Computed values

formula  symmetry  system  method  remark  result  experiment
Co39Ni40  I4/m  -  DFT (r2SCAN)  -  volumetric mass density 9.11 g cm⁻³; decomposition energy ΔE_d (compound minus competing phases) 33 meV/atom; cohesive energy of the solid 4.68 eV atom⁻¹; total density of states (TDOS) at E_F 0.68 per eV per atom  -
LaYGaN3  C2/c, No. 15  -  r2SCAN+rVV10  -  volumetric mass density 6.50 g cm⁻³; cohesive energy of the solid 5.71 eV atom⁻¹  -
La2IrTa3O12  P-31m, No. 162  -  r2SCANh  -  volumetric mass density 7.98 g cm⁻³; decomposition energy ΔE_d (compound minus competing phases) 66 meV/atom  -
Re25Cd4  I-43m, No. 217  spin-paired calculation  DFT (r2SCAN)  -  cell volume per atom 15.5 Å³/atom  -
CdThSe3  Cmcm, No. 63  -  r2SCAN+rVV10  -  shear modulus G 29 GPa; Young's modulus E 76 GPa  -
trirutile Ta2VO6 (1 0 0) surface  -  -  DFT (r2SCAN)  -  surface energy per unit area 1.42 J/m2  -
Li2Ca2SiTe (0 1 1) surface  Pmc21, No. 26  -  DFT (r2SCAN)  -  surface energy per unit area 0.59 J/m2  -
YBiO4  Pbcm, No. 57  -  HSE06+D3  -  magnetic moment per atom 0.00 μB/atom  -
LuFeO3 orthoferrite  -  -  hybrid DFT (HSE06)  -  theoretical VBM–CBM gap 3.68 eV  optical gap 2.06 eV (orthorhombic perovskite, powder, direct-transition Tauc fit, UV-vis absorbance)
AgMg23Cd7InO32  Cm, No. 8  -  r2SCANh  -  formation enthalpy -2.37 eV atom⁻¹  -
KTiAs2  P63/mmc  -  DFT (r2SCAN)  -  magnetic moment per atom 0.00 μB/atom  -
Ni3Pt2Ga10 (0001) surface  R-3m, No. 166  -  DFT (r2SCAN)  on (0001), nearest to Ga and Pt  CH4 dissociated-state energy with the fragments next to each other (r2SCAN meta-GGA) 0.42 eV  -